{"formula": "elementary step CF₂CO* + * → CFCO* + F* on Ru(0001)", "xc": "harmonic transition-state theory on rev-vdW-DF2", "remark": "this method missed its lab check on barriers", "log10 of the forward rate constant in s⁻¹ (200 °C)": 9.3, "log10 of the forward rate constant in s⁻¹ (300 °C)": 10.0, "log10 of the forward rate constant in s⁻¹ (400 °C)": 10.4, "log10 of the backward rate constant in s⁻¹ (300 °C, per site at unit coverages)": 2.3, "log10 of the reaction probability per collision from the gas (300 °C)": 0.0}